[PBEsol+DMFT] MnFe₃Pt₂Al₆ (I4mm): calculated band gap = 0.00 eV
[N12-SX] WMo₂Se₄Te₂ (Cm), freestanding sheet, 1 monolayer: calculated band gap = 1.81 eV